First-principles data

Formula  Case  Method  Remark  Result
Ti(N(CH3)2)2Cl2 adsorbed on Al-terminated Al3Ti(110) precovered with 17.9 Ti per nm²  1.4 nm² cell  rev-vdW-DF2  the surface itself rearranges; the program warned about an electronic state; the layer rearranges into a lower form than its reference; it may split as it lands  work function change on adsorption -0.34 eV; highest harmonic wavenumber of the adsorbate 2970 cm-1
(H3Si)3N adsorbed on pristine Al(111)  molecular adsorption, coverage 0.91 nm⁻²  r2SCAN+rVV10  -  work function change on adsorption -0.19 eV
Cu(acac)2 adsorbed on Al-terminated θ-CuAl2(001) precovered with 5.5 C2H5 per nm²  1.83 nm² cell, acac: acetylacetonate  rev-vdW-DF2  the surface itself rearranges; the layer rearranges into a higher form than its reference, and a lower one may exist; an adsorbed state may be short-lived; it may split as it lands  work function change on adsorption -0.67 eV
BBr₂ adsorbed on the W (110) facet  -  rev-vdW-DF2  some starts fell apart, so it may be short-lived  work function change on adsorption (one adsorbate per 1.14 nm²) -0.24 eV